First-principles data

formula	space group	theory	result
ZrTi₂AuN	P4/mmm	r²SCAN	mean atomic spin moment of titanium including its induced spin density 0.63 Bohr magnetons
Mg₆NiFeO₈	Pmmm	r²SCAN	mean atomic spin moment of nickel including its induced spin density 1.81 Bohr magnetons; mean atomic spin moment of iron including its induced spin density 3.85 Bohr magnetons
MgCoGeO₄	Imma	r2SCAN+U	mean atomic spin moment of cobalt including its induced spin density 3 Bohr magnetons
YCu₃Pt₄O₁₂	Im3̄	r²SCAN	mean atomic spin moment of copper including its induced spin density 0.72 Bohr magnetons
spinel cadmium dichromium tetraoxide	Fd3̄m	r2SCAN+U	mean atomic spin moment of chromium including its induced spin density 3 Bohr magnetons
Rb₂CuVBr₆	P3̄m1	r²SCAN	mean atomic spin moment of vanadium including its induced spin density 2 Bohr magnetons
CuMn₂O₆	P3̄1m	r²SCAN	mean atomic spin moment of manganese including its induced spin density 1.49 Bohr magnetons
Y₂ScPd	P4/mmm	r²SCAN	mean atomic spin moment of scandium including its induced spin density 1.89 Bohr magnetons
technetium(IV) iodide	P2/c	r2SCAN+rVV10	mean atomic spin moment of technetium including its induced spin density 3 Bohr magnetons
NbCo₄Zn	F4̄3m	r²SCAN	mean atomic spin moment of cobalt including its induced spin density 1.33 Bohr magnetons
potassium copper phosphate	Cmce	r2SCAN+U	mean atomic spin moment of copper including its induced spin density 1 Bohr magnetons
RbOsCl₂F₆	Pmmn	r2SCAN+rVV10	mean atomic spin moment of osmium including its induced spin density 3 Bohr magnetons
trirutile cobalt(II) antimonate	-	r2SCAN+U	mean atomic spin moment of cobalt including its induced spin density 3 Bohr magnetons
Ba3CrSn2O9	C2/m	r2SCAN+U	mean atomic spin moment of chromium including its induced spin density 2 Bohr magnetons
SrTiVO₅	C2/c	r2SCAN+U	mean atomic spin moment of vanadium including its induced spin density 1 Bohr magnetons
Cs₂NaCrBr₆	P3̄m1	r2SCAN+U+rVV10	mean atomic spin moment of chromium including its induced spin density 3 Bohr magnetons